Compound, System, Method, Remark, Stable charge state q for any EF in the a-InGaZnO4 gap [e]
Al_Ga near the a-SiO2/a-InGaZnO4 interface (model 2), "within non-crystalline InGaZnO4, 6.4 Å from interface no. 1", TASK, one site in one model; shallow levels aren't counted, 0.00